r2SCAN+rVV10 run on C16H22Ce2O14P4 (space group P-1, No. 2) finished: site moments (Ce) = 0.94 μB
r2SCAN+rVV10 run on Co3AuSb12 (space group R-3, No. 148) finished: site moments (Co) = 0.36 μB
r2SCAN run on EuZn2Si2 (space group I4/mmm) finished: site moments (Eu) = 6.81 μB
r2SCAN run on V2FeRu (space group P4/mmm, No. 123) finished: site moments (V) = -0.45 μB, site moments (Fe) = 2.25 μB, site moments (Ru) = 0.13 μB